Formula; Functional; Remark; Result
SrMg2Sb2(10-11)/SrMg2Bi2(10-11) heterointerface; r2SCAN+rVV10 with HSE06 band edges; -; "valence-band edge of SrMg2Sb2 above that of SrMg2Bi2 -0.731 eV; conduction-band edge of SrMg2Sb2 above that of SrMg2Bi2 -0.000423 eV"
F-43m InP(100) on P4/nmm BiOF(001); r2SCAN+rVV10 with HSE06 band edges; -; "valence-band edge of InP above that of BiOF 3.07 eV; conduction-band edge of InP above that of BiOF 0.247 eV"
MgCl2(0001)/ZnSiO3(100) heterointerface, lattice match 3; r2SCAN+rVV10 with HSE06 band edges; -; "valence-band edge of MgCl2 above that of ZnSiO3 -1.79 eV; conduction-band edge of MgCl2 above that of ZnSiO3 -0.333 eV"
TbAsO4(110)/4H SiC(10-10) heterointerface; r2SCAN+rVV10 with HSE06 band edges; 4f levels left out; "valence-band edge of TbAsO4 above that of SiC -1.82 eV; conduction-band edge of TbAsO4 above that of SiC 1.04 eV"
RbCaF3(100)/Zn2SnO4(001) [spinel (100)] heterointerface; r2SCAN+rVV10 with HSE06 band edges; -; "valence-band edge of RbCaF3 above that of Zn2SnO4 -3.50 eV; conduction-band edge of RbCaF3 above that of Zn2SnO4 2.40 eV"
KMgF3(100)/BaS(100) heterointerface; r2SCAN+rVV10 with HSE06 band edges; -; "valence-band edge of KMgF3 above that of BaS -4.42 eV; conduction-band edge of KMgF3 above that of BaS 2.32 eV"
KI(110)/Ge(110) heterointerface; r2SCAN+rVV10 with HSE06 band edges; -; "valence-band edge of KI above that of Ge -2.71 eV; conduction-band edge of KI above that of Ge 1.33 eV"
WSe2(0001)/Bi2Te2S(0001) heterointerface; r2SCAN+rVV10 with HSE06 band edges; -; "valence-band edge of WSe2 above that of Bi2Te2S 0.336 eV; conduction-band edge of WSe2 above that of Bi2Te2S 1.52 eV"
SnO2(100)/GaAs(110) heterointerface; r2SCAN+rVV10 with HSE06 band edges; -; "valence-band edge of SnO2 above that of GaAs -3.18 eV; conduction-band edge of SnO2 above that of GaAs -1.64 eV"
AlN(11-20)/cubic HfO2(110) heterointerface, lattice match 3; r2SCAN+rVV10 with HSE06 band edges; -; "valence-band edge of AlN above that of HfO2 1.39 eV; conduction-band edge of AlN above that of HfO2 1.61 eV"
P213 OsSi(100) on P42/mnm SnO2(100); r2SCAN+rVV10 with HSE06 band edges; -; "valence-band edge of OsSi above that of SnO2 3.03 eV; conduction-band edge of OsSi above that of SnO2 0.974 eV"
Pb2O3(10-1)/PbZrO3(100) heterointerface, lattice match 2; r2SCAN+rVV10 with HSE06 band edges; -; "valence-band edge of Pb2O3 above that of PbZrO3 -1.04 eV; conduction-band edge of Pb2O3 above that of PbZrO3 -2.58 eV"